compound; symmetry; system; functional; remark; result
SrMgAlSn2; I-4m2; Ga substituting for Sn, 1 in 10; PBEsol; -; density of states within about 0.4 eV of the Fermi level 0.404 states/eV per atom
Ti5Se8; C2/m; Br at the Se position (site 3 of 3), sublattice concentration 1/16; GFN1-xTB (tight binding); doubtful: it relaxed to a cell whose proportions differ from the given one's by over 8%; density of states within about 0.4 eV of the Fermi level 2.541 states/eV per atom
CrRh2Sn; P4/mmm; -; WC; -; "density of states within about 0.4 eV of the Fermi level 0.711 states/eV per atom; spin polarisation near the Fermi level 55.82 %; largest spin moment on one atom 3.121 μB"
La4SiAs2Se; P2/m; -; HSE06; doubtful: the average over energy may be far from the value at the Fermi level itself, and can even change the other way; density of states within about 0.4 eV of the Fermi level 0.179 states/eV per atom
Ca3Cu2; P4/mbm; Zn at the Cu position, sublattice concentration 1/12; LDA; -; density of states within about 0.4 eV of the Fermi level 0.687 states/eV per atom
Cd5HgO6; C2/m; Zn at the Cd position (site 2 of 3), sublattice concentration 1/15; r2SCAN; doubtful: the average over energy may be far from the value at the Fermi level itself, and can even change the other way; density of states within about 0.4 eV of the Fermi level 0.247 states/eV per atom
Ag3Al4; R3; neutral antisite Ag on the Al sublattice (site 1 of 2), supercell of 28 atoms; r2SCAN+SOC; -; density of states within about 0.4 eV of the Fermi level 0.315 states/eV per atom
LaCo5P3; Cmcm; As substituting for P (6-fold site), 1 in 12; BLYP; -; density of states within about 0.4 eV of the Fermi level 0.750 states/eV per atom
NbRu5NiAl5; I-4m2; neutral vacant Ru site (next to 6 Al, 2 Nb and 6 Ru), supercell of 24 atoms; vdW-DF-cx; -; density of states within about 0.4 eV of the Fermi level 0.392 states/eV per atom
CoNi5S8; F-43m; Se at the S position (next to 4 Ni), 6.25% Se-doped; HSE06; -; density of states within about 0.4 eV of the Fermi level 0.302 states/eV per atom
Pt5PdTe9S3; Cm; -; rev-vdW-DF2; -; "density of states within about 0.4 eV of the Fermi level 0.364 states/eV per atom; energy of mixing from Pt5PdS12 and Pt5PdTe12 in the C2/m structure 38.51 meV/atom"
1T-tantalum disulfide; -; Ga at the Ta position, sublattice concentration 1/9; rVV10; -; density of states within about 0.4 eV of the Fermi level 0.436 states/eV per atom
Rh4SiP; R-3m; -; PBEsol; -; density of states within about 0.4 eV of the Fermi level 0.566 states/eV per atom
Nb2V3Tl; Amm2; -; PBEsol; -; "density of states within about 0.4 eV of the Fermi level 0.945 states/eV per atom; highest zone-centre vibration of the computed cell 301.2 cm⁻¹; energy of mixing from V5Tl and Nb5Tl in the Cmmm structure 71.45 meV/atom"
LaMn3Ge2; P63/mmc; -; MGGAC; -; "density of states within about 0.4 eV of the Fermi level 0.786 states/eV per atom; spin polarisation near the Fermi level -45.53 %; largest spin moment on one atom 3.963 μB"
orthorhombic platinum silicide; Pnma; Li at the Pt position, sublattice concentration 1/16; HSE06; -; density of states within about 0.4 eV of the Fermi level 0.201 states/eV per atom